compound, space group, case, theory, remark, zero phonon line (electron capture at charge 0) [eV], relaxation energy (electron capture at charge 0) [eV], mean phonon energy (electron capture at charge 0) [meV], lower bound on the Huang Rhys factor (electron capture at charge 0), classical barrier to nonradiative capture (electron capture at charge 0) [eV], emission peak if radiative (electron capture at charge 0) [eV]
rock-salt magnesium monoxide, -, Li_{Mg}, HSE06, not checked against measurements, 6.15, 1.06, 68, 15.4, 6.15, 5.10
3C-SiC, F-43m, Ni on Si's site, HSE06, this method missed its lab check on levels, 1.29, 0.27, 83, 3.3, 0.95, 1.01